## GaAl4N5(110) slab (space group I4/m, tetragonal), 18.3 Å slab
r2SCAN results
surface energy γ: 2.32 J/m^2

## BaSe2O5 (space group C2/c)
TASK results
theoretical energy band gap: 4.05 eV

## CrRh2, (001) film, about 11 Å thick, with W for the outermost Cr
HSE06 results
density of states within about 0.2 eV of the Fermi energy: 0.543 states/eV per atom

## BaAu2Sn (space group P63/mmc), In substituting for Sn, 1 in 8
PBEsol results
density of states within about 0.4 eV of the Fermi energy: 0.505 states/eV per atom

## FePO4 (space group C2221), Co substituting for Fe, 1 in 4
HSE06 results
remark: not the ground state
theoretical largest eigenvalue gap in the neighborhood of the Fermi level: 3.048 eV
theoretical HOMO-LUMO energy gap ΔE_HL: 3.048 eV
cell spin magnetic moment: 19 μ_B
highest spin magnetic moment among all atomic sites: 4.051 μ_B

## WAl12 (space group Im-3, cubic), lithium-on-aluminum substitution (Li(Al)), 1-in-48 replacement
r2SCAN results
substitutional energy: 0.52 eV

## BaS2 (space group C2/c, monoclinic)
optB88-vdW results
formation energy per atom: -1.70 eV atom⁻¹

## KBrF6 (space group R-3m), (11-20) surface, 7.7 Å film
PBEsol results
electron affinity: 4.56 eV

## BaRhBiO6 (space group P312, trigonal)
PBEsol results
highest spin magnetic moment among all atomic sites: 0.901 μ_B

## SiGeS4 (space group P21)
r2SCAN results
CBM effective mass: 0.97 m_0

## Sc2MnTeO8 (space group Cmmm, orthorhombic), neutral manganese-on-scandium antisite defect (Mn(Sc)), 24-atom supercell
mBJ results
cell spin magnetic moment: 10 μ_B
highest spin magnetic moment among all atomic sites: 3.496 μ_B

## V7WMo4Pd4 (space group I4mm, tetragonal)
r2SCAN results
remark: doubtful: the average over energy may be far from the value at the Fermi level itself, and can even change the other way
density of states within about 0.4 eV of the Fermi energy: 0.701 states/eV per atom